{"formula": "orthorhombic Y6Co2Ga intermetallic", "sg": "No. 71", "case": "(101) surface, half a layer of Ga termination above YCo", "xc": "DFT (r2SCAN)", "outer atoms move out from slab middle (Ga) [Å]": -0.58}
{"formula": "CsKZrS3", "sg": "C2/c", "case": "Nb on Zr's site", "xc": "hybrid DFT (HSE06)", "transition level above valence band (+1/0) [eV]": 1.64, "transition level below conduction band (+1/0) [eV]": 1.36, "transition level above valence band (0/-1) [eV]": 2.64, "transition level below conduction band (0/-1) [eV]": 0.36}
{"formula": "zircon-type ZrSiO4", "case": "aluminum–nitrogen complex (Al_Si–N_O)", "xc": "hybrid DFT (HSE06)", "remark": "the host may rearrange around Al_Si–N_O(+2)", "net spin moment (charge +2) [μB]": 2}
{"formula": "SrMg3TiN4", "sg": "I41/a", "case": "Ho on Sr's site", "xc": "r²SCAN with HSE06 band edges", "remark": "further charges may be stable; 4f levels left out", "transition level above valence band (+1/0) [eV]": 3.01, "transition level below conduction band (+1/0) [eV]": 0.58}
{"formula": "rhombohedral La4Ti3O12 (lanthanum titanium oxide)", "sg": "No. 148", "case": "(01-12) surface, O termination above Ti, from the bulk band edges", "xc": "hybrid DFT (HSE06)", "ionization potential [eV]": 6.92}
{"formula": "monoclinic ZrO2", "sg": "P21/c", "case": "Ga on Zr's site next to Ge on Zr's site", "xc": "PBE0", "binding energy (positive if they attract) (Ga_Zr(0) + Ge_Zr(0) → Ga_Zr–Ge_Zr(0)) [eV]": 0.43, "binding energy (positive if they attract) (Ga_Zr(-1) + Ge_Zr(0) → Ga_Zr–Ge_Zr(-1)) [eV]": 0.34, "binding energy (positive if they attract) (Ga_Zr(-1) + Ge_Zr(-2) → Ga_Zr–Ge_Zr(-3)) [eV]": -0.01}
{"formula": "orthorhombic Si2CN4", "sg": "No. 41", "case": "interstitial tantalum atom", "xc": "r²SCAN with HSE06 band edges", "remark": "further charges may be stable", "transition level above valence band (0/-1) [eV]": 3.02, "transition level below conduction band (0/-1) [eV]": 2.75, "transition level above valence band (-1/-3) [eV]": 5.41, "transition level below conduction band (-1/-3) [eV]": 0.36}
{"formula": "Ta5Ge0.75Ga2.25", "sg": "No. 140", "case": "random-alloy phase", "xc": "DFT (r2SCAN)", "mixing energy [meV/atom]": -6.8, "interaction parameter [eV per shared site]": -0.097, "density [g/cm³]": 13.99, "volume above Vegard's law [%]": 0.0}